Ge1 N8 Si2 Sn3 (#6), V_{N}⁰ (site 6 of 8), 28-atom cell, from the pure elements
functional: PBEsol
E_form: 1.52 eV

Mn1 O3 Zr1 (#148), H_{i}⁰, 40-atom cell, from the pure elements
functional: LDA
remark: doubtful: it includes the strain energy of another functional's geometry
E_form: 1.68 eV

Ga1 In1 N3 Sc1 (#44), N_{i}⁰, under -2.4% of biaxial strain in the (001) plane ({001} on the underlying tetragonal axes), 30-atom cell, from the pure elements
functional: LDA
remark: doubtful: it includes the strain energy of another functional's geometry
E_form: 1.44 eV

Hf1 O6 Pb2 Ti1 (#99), V_{O}⁰ (next to 1 Hf), 30-atom cell, from the pure elements
functional: r2SCAN+rVV10
E_form: 5.72 eV

Co3 Pd1 Si8 (#65), N_{i}⁰, 24-atom cell, from the pure elements
functional: MACE-MPA-0 (machine-learned potential)
E_form: 0.37 eV

ZnAl2Se4 (I-4), neutral Al vacancy (site 1 of 2), 35-atom cell, from the pure elements
functional: PET-OMat-S (machine-learned potential)
E_form: 3.89 eV

rutile tin(IV) oxide, V_{O}⁰, 24-atom cell, Sn-rich
functional: r2SCAN
remark: doubtful: it includes the strain energy of another functional's geometry
E_form: 1.80 eV

Cd1 S4 Te1 Zn4 (#8), Cu_{i}⁰, 30-atom cell, from the pure elements
functional: PET-OMat-S (machine-learned potential)
E_form: 1.59 eV

macedonite (lead(II) titanate), V_{O}⁰ (next to 1 Ti), 30-atom cell, from the pure elements
functional: LDA
remark: doubtful: it includes the strain energy of another functional's geometry
E_form: 5.31 eV

Ga2 N1 P1 (#156), V_{Ga}⁰ (next to 4 N), 32-atom cell, from the pure elements
functional: PET-OMat-S (machine-learned potential)
E_form: 4.46 eV

BP (Imm2), neutral B vacancy, under -1.2% of biaxial strain in the (110) plane, 32-atom cell, P-rich
functional: PET-OMat-S (machine-learned potential)
E_form: 2.90 eV

Ga2 S2 Se2 Zn1 (#35), V_{Se}⁰, 28-atom cell, from the pure elements
functional: LDA
E_form: 2.43 eV

Mg1 O8 P2 Si1 (#38), V_{P}⁰ (site 1 of 2), 24-atom cell, from the pure elements
functional: SCAN
remark: doubtful: it includes the strain energy of another functional's geometry
E_form: 9.99 eV

lithium aluminium oxide (LiAlO2) (#92), V_{Li}⁰, 32-atom cell, from the pure elements
functional: PBEsol
E_form: 5.36 eV

N2 Ti1 W1 (#164), V_{W}⁰, 36-atom cell, from the pure elements
functional: PET-MAD-S 1.6 (machine-learned potential)
E_form: -0.09 eV

ZrTiH4 (C2/m), neutral C interstitial, 24-atom cell, from the pure elements
functional: SevenNet-l3i5 (machine-learned potential)
remark: doubtful
E_form: 1.36 eV